Computed values

Within optB88-vdW on rev-vdW-DF2 geometries, an ordered monolayer of the thiol C12H23F3S (R-SH → RS* + ½ H2, R = 12,12,12-trifluorododecyl) on (111) face of bare platinum (remark: not checked against measurements; a small difference, which magnifies errors) is found to have a differential reaction energy per molecule from 3.75 to 4.28 molecules/nm² (negative = favorable) of -2.3 eV and a differential reaction energy per molecule from 4.28 to 5.00 molecules/nm² (negative = favorable) of -1.7 eV.